rhombohedral AlLaO3 [R-3c], Hf–Sr defect pair (HfAl–SrLa), lowest-energy structure taken separately for each charge / DFT-HSE06 (remark: rough, as the host's stress is far from linear; the supercell may bias an open shell's anisotropy; a charge isn't stable at this strain; not checked against measurements) / E_form(ε = -1%) − E_form(ε = 0), uniaxial σ ∥ [100], q = +2, EF = EV, lowest-energy orientation: 233 meV